Formula, Space group, System, Theory, Remark, Result
BaH4O2Br2, "C2/c, monoclinic", "neutral vacancy on the H sublattice (site 1 of 2), simulation box of 36 atoms", r2SCAN meta-GGA, -, net spin moment of the cell 1 μB; largest spin moment on one atom 0.288 μB
WMoGe4, Cmmm, "(010) surface, 12.3 Å film", PET-OMAD-S (machine-learned potential), -, surface energy 1.63 J/m2
rhodium trifluoride, "Fd-3m, cubic", "O substituting for F, 1 of 24 replaced", SevenNet-0 (machine-learned potential), -, substitution energy 0.87 eV
BaSi2-type strontium digermanide, -, "neutral interstitial Ar, supercell size: 24 atoms, chemical potential limit: Ge-rich", DFT (PBEsol), -, formation energy 3.26 eV
Zr3NbPd2, -, "thin film exposing the (110) face, slab thickness ca. 10 Å, Miller indices {110} in the underlying cubic lattice, Ni substitution at the outermost Pd positions", r2SCAN meta-GGA, -, density of states within about 0.2 eV of the Fermi level 1.157 states/eV per atom
Ba2Bi2NiTe2O12, R-3, -, N12-SX, -, largest spin moment on one atom 1.740 μB
InAlPSb, "P1, triclinic", "neutral vacancy on the In sublattice (site 2 of 4), simulation box of 32 atoms", r²SCAN+D4, "doubtful: the moment doesn't fit the electron count, so bands are partly filled on this k-mesh", net spin moment of the cell 1.909 μB; largest spin moment on one atom 0.304 μB
Sr6Hf6HO17, I422, -, DFT-LDA, doubtful, largest spin moment on one atom 0.051 μB
Sr4Mg3Ag, "P4/mmm, tetragonal", "(110) surface plane, 14.3 Å thick film", HSE06 hybrid DFT, -, density of states within about 0.2 eV of the Fermi level 0.722 states/eV per atom
Cr3Si-type Nb3Pt, -, "Hf substituting for Nb, 1 of 24 replaced", r2SCAN meta-GGA, -, lattice constant a 5.180 Å; mean distance from the doped site to its 14 nearest neighbours 3.026 Å; change in volume per atom 0.519 %
Cs4HCl2Br, "P2/m, monoclinic", -, r2SCAN meta-GGA, -, lattice constant a 8.566 Å; lattice constant b 4.949 Å; lattice constant c 8.581 Å
strontium aluminum niobate, "Fm-3m, cubic", "Y substituting for Nb, 1 of 4 replaced", PET-OMat-S (machine-learned potential), -, substitution energy 2.90 eV
Ta5WCN5, "Pm, monoclinic", "neutral vacancy on the N sublattice (site 1 of 5), simulation box of 24 atoms", BEEF-vdW, -, density of states within about 0.4 eV of the Fermi level 0.245 states/eV per atom
LaY2Ni9, "R-3m, rhombohedral", -, BEEF-vdW, "doubtful: the average over energy may be far from the value at the Fermi level itself, and can even change the other way", density of states within about 0.4 eV of the Fermi level 1.002 states/eV per atom
Sc3C2Sb, "P6_3/mmc, hexagonal", "W substituting for Sc (3-fold site), 1 of 18 replaced", r²SCAN+D3(BJ)-ATM, "doubtful: the cells may differ in a second way, such as a distortion that only some of them made, so their differences needn't come from the stated change", substitution energy -0.38 eV
TaMn2S6, "C2/m, monoclinic", "2D slab, number of layers: 2", DFT-LDA, -, density of states within about 0.2 eV of the Fermi level 0.448 states/eV per atom; spin polarisation near the Fermi level -77.24 %; largest spin moment on one atom 2.490 μB